Computed values

formula & space group & case & theory & remark & result \\
\hline
otherwise uncovered (101̄0) GaN at a lateral lattice strain of −1.5% & - & reaction NH3(g) + CH3* → NH2* + CH4(g) (exchange with a surface group; the molecule's H atom bonds to the surface group's C atom, and the rest of the molecule stays on the surface) at a surface Ga atom, co-adsorbed H on an adjacent N, slab supercell with 1.28 nm² surface area per side & r2SCAN+rVV10 & the saddle covers only a later part of the step & difference in zero-point energy between the transition state and the adsorbed state -0.15 eV; ZPE correction to the transition state energy, referenced to the separated reactants -0.02 eV \\
the aqueous cleavage of the Si-N bond of SiF3-N(CH3)SiH3 (a cluster model of SiCN) by HF with H3O⁺ & - & 3 further explicit waters, etchant at 1 mol/L, its parts already together, associative path & LC-ωPBE-D3(BJ)/SMD//B3LYP-D4 & this method missed its lab check; in ωB97M-V/SMD it lies below a neighboring minimum, so is no barrier from that side & Gibbs energy ΔG of transition state 2 (transfer of hydrogen) relative to the infinitely separated reactants at 25 °C 28.0 kJ mol⁻¹ \\
the reaction Co(tmeda)Cl2* + Si* → Co(tmeda)Cl* + SiCl* on Co(0001) & - & tmeda: tetramethylethylenediamine & RPBE//rev-vdW-DF2 & a bond is so stretched that an adsorbate may be little more than its pieces; close to its periodic image, so may depend on the cell's size; only an estimate, as no saddle converged; further bonds break past the saddle & Ea relative to separately adsorbed reactants 0.47 eV \\
Zr-site Nb in amorphous Ru₅₀Zr₅₀ & - & site average & r2SCAN & this method missed its lab check; a learned potential made the glass; only 1 site gave a value; sites were chosen for an easy hop of the host's atom & activation energy of the vacancy hop relative to that of Zr itself (difference in barriers minus vacancy binding) 0.34 eV \\
free-standing slab model of the (010) surface of polar orthorhombic Pmn2_1 HfO₂ containing 6 cation layers & - & H₂O adsorbed on both surfaces at 1 per 26 Å² each, indexed to lattice parameters 3.4, 5.1 and 3.8 Å & HSE06 on r2SCAN+rVV10 geometries & not checked against measurements & relative energy ΔE taking the bulk m-phase (P21/c) and isolated H₂O at 0 K as zero 243.0 meV per cation; total energy of the corresponding bulk phase relative to the bulk m-phase (P21/c) 135.6 meV per cation \\
amorphous SiC:H with a hydrogen content of 42 at.% (simulation cell Si₄₀C₄₄H₆₀) & - & reaction Si-CH3 + CH3OH → Si-OCH3 + CH4 of one molecule with one Si-CH3 bond, single Si–C bond (1.87 Å) selected for a low-lying transition state, with the Si under attack coordinated by 1 H + 3 C and the leaving C coordinated by 3 H + 1 Si, angles to the bond 107°, 112° and 114° & r2SCAN on r2SCAN+rVV10 geometries & not checked against measurements; the glass is a bond-switching model & reactant complex energy with respect to the isolated molecule and the empty glass 0.27 eV \\
amorphous In-Zn oxide (In:Zn = 1:1) & - & O atom (bonded to 3 In; to 4 In without the defect; 2.71 Å from the defect) at an O vacancy (charge +2; the missing O was bonded to 4 In; nearest metals In at 2.3 Å, In at 2.5 Å, In at 2.7 Å, In at 2.8 Å and Zn at 3.1 Å) & r2SCAN & not checked against measurements; a learned potential made the glass; includes a lasting rearrangement of the glass; without the cell's charged background, about 0.2 eV higher per unit of positive charge; with the core hole its sign may differ & O 1s XPS binding energy shift (initial-state approximation) referenced to the mean of all O sites in the defect-free film 0.60 eV; ΔEB(O 1s, initial state) with respect to the same site in the defect-free cell 0.47 eV \\
As solute atom at the [11̄0]-axis Σ3 symmetric tilt CSL boundary on the (111) plane of bcc Mo & - & one impurity atom per 0.69 nm² & RPBE & only its sign in r2SCAN was checked against measurements & Δ(2γ_int) per solute atom in the Rice-Wang model, solute in the as-cleaved position (negative = embrittling) -0.33 eV \\
one adsorbed copper atom at a step with a triangular microfacet (B type) on the (0001) surface of zinc & - & - & PBEsol & - & energy change for attachment to the step from the lower terrace, relative to the terrace site -1.106 eV \\
hafnon (HfSiO₄) & - & La replacing Hf paired with La replacing Hf, charge 0, spin 1, about C1 symmetry, nucleus: O with 1 Si at 1.65 Å and 1 Hf at 2.09 Å, with the most spin & PBEsol on HSE06 geometries & the defect's images may have set the spin's place & Fermi contact hyperfine coupling a_iso of ¹⁷O -15.0 MHz; anisotropic ¹⁷O hyperfine coupling constant b (A∥ = a + 2b) -33.9 MHz; quadrupolar coupling constant χ of oxygen-17 -6.15 MHz; net spin within the atom's Voronoi cell 0.427 electrons \\
slab of Ge(110) whose top-layer atoms are each capped with one H & - & etch step (*Ge)(*GeH)2GeCl + Cl2(g) → (*Ge)(*GeH)GeCl2 + *GeHCl (Cl2 breaking the Ge-Ge chain bond), computational cell spanning 1.36 nm² in the surface plane & RPBE//r2SCAN+rVV10 & not checked against measurements & reaction energy at the most favourable site found (product relative to separated reactants) -0.10 eV \\
the reaction CoCl2* + Si* → CoCl* + SiCl* on Co/Si-terminated CoSi(100) precovered with 13.7 Si per nm² & - & 1.17 nm² cell & RPBE//rev-vdW-DF2 & this method puts whole depositions too far uphill; it may split as it lands; the surface itself rearranges; the layer rearranges into a higher form than its reference, and a lower one may exist & energy of reaction with all species adsorbed separately -1.13 eV \\
N/NiAl(110) with 8.7 N atoms nm⁻² adsorbed on the originally clean surface & - & simulation cell with a 0.92 nm² cross-section parallel to the surface & r2SCAN+rVV10 & a rebuilt layer, which a real surface needn't reach; from a provisional projection & baseline mean ICOHP per surviving Al–Ni back bond, prior to modification, surface Al that goes on to bond 2 added N -1.36 eV; ⟨ICOHP⟩ of intact Al–Ni backbonds, after modification, surface Al with 2 added N -1.52 eV \\
Ta₂N & P3̄1m & vacancy-mediated migration of Sc, substituting for Ta, as a complex with a vacant Ta site & r2SCAN & this method missed its lab check & extrinsic diffusion activation energy (fixed vacancy concentration) 3.76 eV \\
4H-SiC & P63mc & F on C's site next to Ge on Si's site, in its lowest form at each charge & HSE06 & not checked against measurements & relaxation volume in charge state +3 with the Fermi level at the valence band maximum 7.4 Å3; relaxation volume at charge +3, Fermi level at the bottom of the conduction band 8.5 Å3; change in formation energy per unit tensile biaxial strain in the (001) plane for charge state +3 with the Fermi level at the valence band maximum -314 meV/%; dE_f/dε for uniaxial stress ∥ [100] (ε > 0 in tension, q = +3, EF = E_VBM, min. over orientations) -137 meV/%; strain coefficient of the formation energy (tension positive) for uniaxial loading along [100] with free lateral relaxation, most positive over orientations, charge +3, Fermi level at EV -118 meV/% \\
amorphous In-Ga-Zn oxide (In:Ga:Zn = 1:1:2) & - & Zn atom (bonded to 4 O; 3.02 Å from the defect) at two interstitial H from a split H2 (charge 0; as one H on metal and a hydroxyl; the metals nearest to either H are Zn at 1.6 Å, Zn at 2.5 Å, In at 2.6 Å, In at 2.6 Å and In at 2.8 Å) & HSE06 on r2SCAN geometries & such values missed their lab check; a learned potential made the glass & ⁶⁷Zn quadrupolar coupling constant C_Q -26.3 MHz \\